First-principles data

Q: What does PBEsol give for Hf2BiNaO6 (space group C2/m) (on the lattice of NaBiTi2O6)?
A: The effective mass of electrons is 1.37 m_e.

Task: estimate the HSE06 result for HfPbSe3 (space group Amm2).
Answer: formation energy per atom -0.96 eV per atom